Calculated properties

MgSi(BO₃)₂ in R-3 by r²SCAN => volume 8.2 Å³/atom
Mg₄PdPtAg₂ in P4/mmm by r2SCAN+rVV10 => bulk modulus 96 GPa
Be2Ge3O8 in Pmn21, (010) surface by r²SCAN => surface energy 0.55 J/m2
CdScInO4 in Pnma by an independent-particle absorption spectrum (r2SCAN, shifted to HSE06's gap) (remark: 0.59 eV above the gap) => photon energy at which absorption reaches 1 per μm 3.67 eV
Li₅Ni₄AlTi₂O₁₂ in C2 by r²SCAN => volume 8.6 Å³/atom
K₅Sr₂O₂ in P4/mmm by r²SCAN => shear modulus 5 GPa, Young's modulus 13 GPa
KPaO₃ in R-3c, (11-20) facet by r²SCAN => surface energy 1.02 J/m2
chalcopyrite InGaP2 in I-42d by HSE => calculated least direct gap 1.96 eV, calculated band gap with spin-orbit coupling 1.93 eV, density 4.48 g/cm³, energy above competing phases 12 meV/atom; vs experimental value: Ga0.5In0.5P (alloy, F-43m): band gap 1.9 eV (298 K, direct, random alloy (disordered Ga/In)); In0.5Ga0.5P (alloy): band gap 1.99 eV (13 K, direct)
Si₂₀C₃ in Pm-3n by r²SCAN => net moment 0.00 μB/atom
Sc3SiS2 in Immm by r²SCAN => net moment 0.00 μB/atom
La₂YGa₂Al₃O₁₂ in I4₁/acd, temperature: 300, mass of: Y, mass: 138.9 by Boltzmann equation in r2SCAN, with Y's mass set to 138.9 => mean lattice thermal conductivity at 300 K by the Boltzmann equation in r2SCAN, with one element's mass changed 6.48 W/(m K), lattice thermal conductivity in its best direction at 300 K by the Boltzmann equation in r2SCAN, with one element's mass changed 7.20 W/(m K), lattice thermal conductivity in its worst direction at 300 K by the Boltzmann equation in r2SCAN, with one element's mass changed 6.11 W/(m K), ratio of the best direction's lattice thermal conductivity to the worst's at 300 K by the Boltzmann equation in r2SCAN, with one element's mass changed 1.18, mean lattice thermal conductivity with one isotope of each element at 300 K by the Boltzmann equation in r2SCAN, with one element's mass changed 6.48 W/(m K), mean width of the phonons, as a share of their frequency, at 300 K by the Boltzmann equation in r2SCAN, with one element's mass changed 1.57 %
Pt2Al2GeO5(OH) in P3m1 by r2SCAN+D4 => density 8.41 g/cm³, states at Fermi level 0.175 per eV per atom
Sc₂GaAl₅ in I4/mmm by r²SCAN => net moment 0.00 μB/atom
ZnGe₂B₁₂ in Pnma by TASK => calculated excess of the least direct gap over the band gap in TASK 0.06 eV
stannite Ag₂ZnSiSe₄ by r²SCAN => net moment 0.00 μB/atom
Mo3O7F2 in Amm2 by r2SCAN, for the best-conducting or the mean polarisation => energy of the lowest plasmon for the best-conducting or the mean polarisation 1.93 eV
VMoH4 in P4/mmm by r²SCAN => volume 6.8 Å³/atom
LiO2 in P63/mmc by r²SCAN => density 2.40 g/cm³, energy above competing phases 42 meV/atom, cohesive energy 3.41 eV/atom, states at Fermi level 0.27 per eV per atom
Cu2O3 in Fdd2, temperature: 600, bands: hse06, doping: 21 by r2SCAN's bands fitted to HSE06's (with spin-orbit coupling) => band gap of the bands used, in HSE06 with spin-orbit coupling, negative for an overlap 1.52 eV
2H-WSeS by r2SCAN+rVV10 => energy of formation -0.76 eV/atom
Ge₄Te₃Se in P2/c by HSE => calculated least direct gap 0.67 eV, calculated band gap with spin-orbit coupling 0.55 eV
GeTe₂O₈ in Cc by HSE => calculated least direct gap 3.46 eV
Mn₃GeO₈ in C2/m by Boltzmann equation in r2SCAN => share of the lattice thermal conductivity that is tunnelling between modes at 300 K by the Boltzmann equation in r2SCAN 1.20 %, mean width of the phonons, as a share of their frequency, at 300 K by the Boltzmann equation in r2SCAN 0.76 %
V₃GaC₂ in P6₃/mmc by r²SCAN => shear modulus 152 GPa, Young's modulus 370 GPa
CuBe2BS4 in P-42m by HSE => calculated band gap 2.59 eV
Ge₃N₄ in Pmn2₁, (010) facet by r²SCAN => surface energy 1.00 J/m2
FeB2 in P6/mmm by r²SCAN => density 5.28 g/cm³, energy above competing phases 161 meV/atom, cohesive energy 5.70 eV/atom, states at Fermi level 0.35 per eV per atom
Be₅Te₃Se₂ in I-4m2 by r²SCAN => volume 20.4 Å³/atom
Y₂CS in P6₃/mmc, (10-11) facet by r²SCAN (remark: may be polar) => surface energy 1.39 J/m2
PtSnO₄ in P2₁2₁2, (110) facet by r²SCAN => work function 6.90 eV
cubic BaZrO3 in Pm-3m by HSE => calculated band gap 4.71 eV; vs experimental value: band gap 5.3 eV (cubic perovskite)
Hf₃Al₄C₆ in R-3m by r2SCAN, from the optical spectrum => plasma energy of the free electrons 2.70 eV